First-principles data

According to r²SCAN+rVV10, wz-AlN:Li,Ta with 8.33% Li and 8.33% Ta as percentages of all cation sites (zero external stress, random alloy modelled by one Al40Li4Ta4N48 SQS) has a static relative permittivity εr normal to c at constant strain of 8.92 and a static dielectric tensor component ε33 at fixed strain of 13.43.
According to r²SCAN+rVV10, wurtzite-type AlN with yttrium substituted on 8.33% of the cation sites ((0001) thin film under +1% biaxial strain, one quasirandom Al44Y4N48 supercell) (remark: not checked against measurements) has a static relative permittivity εr normal to c at constant strain of 8.62 and a static dielectric tensor component ε33 at fixed strain of 10.51.
At the r²SCAN level, wurtzite-type Al0.75Sc0.25N substituted with zinc on 18.8% of the cation sites and compensating nitrogen vacancies on 6.25% of the nitrogen sites (zero external stress, random alloy modelled by one Al27Sc12Zn9N45 SQS) shows a static relative permittivity εr normal to c at constant strain of 9.26 and a static dielectric tensor component ε33 at fixed strain of 13.23.
According to r²SCAN, wurtzite-type Al0.67Sc0.33N with gallium substituted on 8.33% of the cation sites ((0001) thin film under 0% biaxial strain, one quasirandom Al28Sc16Ga4N48 supercell) (remark: not checked against measurements) has a static relative permittivity εr normal to c at constant strain of 9.62 and a static dielectric tensor component ε33 at fixed strain of 13.04.
At the r²SCAN+rVV10 level, wurtzite Al0.67Sc0.33N with La on 2.08% of the cation sites (stress-free, one quasi-random Al31Sc16LaN48 cell) shows a static relative permittivity εr normal to c at constant strain of 9.91 and a static dielectric tensor component ε33 at fixed strain of 13.59.
At the LDA level, wurtzite GaN with Zn on 16.7% of the cation sites and Ge on 16.7% of the cation sites (stress-free, one quasi-random Ga32Zn8Ge8N48 cell) (remark: not checked against measurements) shows a static relative permittivity εr normal to c at constant strain of 10.41 and a static dielectric tensor component ε33 at fixed strain of 11.37.
At the r²SCAN+rVV10 level, GaN (wurtzite), Hf content 12.5% of cation sites, compensating cation vacancies 4.17% of cation sites (zero external stress, random alloy modelled by one Ga40Hf6N48 SQS) (remark: not checked against measurements) shows a static relative permittivity εr normal to c at constant strain of 10.07 and a static dielectric tensor component ε33 at fixed strain of 14.98.
At the GGA-PBEsol level, wz-AlN:Sr,Zr with 25% Sr and 25% Zr as percentages of all cation sites (zero external stress, random alloy modelled by one Al24Sr12Zr12N48 SQS) shows a static relative permittivity εr normal to c at constant strain of 13.50 and a static dielectric tensor component ε33 at fixed strain of 17.08.
According to r²SCAN+rVV10, wz-AlN:Ca,Si with 4.17% Ca and 4.17% Si as percentages of all cation sites (zero external stress, random alloy modelled by one Al44Ca2Si2N48 SQS) has a static relative permittivity εr normal to c at constant strain of 8.01 and a static dielectric tensor component ε33 at fixed strain of 9.45.
According to r²SCAN, wurtzite-type AlN with yttrium substituted on 4.17% of the cation sites (zero external stress, random alloy modelled by one Al46Y2N48 SQS) has a static relative permittivity εr normal to c at constant strain of 8.14 and a static dielectric tensor component ε33 at fixed strain of 9.66.
At the GGA-PBEsol level, wz-AlN:Mg,Ta with 16.7% Mg and 8.33% Ta as percentages of all cation sites ((0001) thin film under -2% biaxial strain, one quasirandom Al36Mg8Ta4N48 supercell) (remark: not checked against measurements) shows a static relative permittivity εr normal to c at constant strain of 8.82 and a static dielectric tensor component ε33 at fixed strain of 10.50.
At the r²SCAN level, wz-Al0.67Sc0.33N:Mg,Ti with 8.33% Mg and 8.33% Ti as percentages of all cation sites (zero external stress, random alloy modelled by one Al24Sc16Ti4Mg4N48 SQS) shows a static relative permittivity εr normal to c at constant strain of 10.16 and a static dielectric tensor component ε33 at fixed strain of 15.38.
According to r²SCAN+rVV10, wurtzite-type Al0.67Sc0.33N with yttrium substituted on 8.33% of the cation sites ((0001) thin film under +2% biaxial strain, one quasirandom Al28Sc16Y4N48 supercell) (remark: not checked against measurements) has a static relative permittivity εr normal to c at constant strain of 10.36 and a static dielectric tensor component ε33 at fixed strain of 16.05.
At the r²SCAN level, B4-type GaN with 16.7% of its cation sites occupied by Sc, columnar dopant ordering along the c axis (Ga40Sc8N48 supercell, zero stress) (remark: not checked against measurements) shows a static relative permittivity εr normal to c at constant strain of 10.22 and a static dielectric tensor component ε33 at fixed strain of 11.69.
According to HSE, wurtzite ZnO with Be on 8.33% of the cation sites (stress-free, one quasi-random Zn44Be4O48 cell) (remark: not checked against measurements) has a static relative permittivity εr normal to c at constant strain of 8.20 and a static dielectric tensor component ε33 at fixed strain of 9.15.
At the LDA level, AlN (wurtzite), Zr content 6.25% of cation sites, compensating cation vacancies 2.08% of cation sites ((0001) thin film under +1% biaxial strain, one quasirandom Al44Zr3N48 supercell) (remark: not checked against measurements) shows a static relative permittivity εr normal to c at constant strain of 8.84 and a static dielectric tensor component ε33 at fixed strain of 12.48.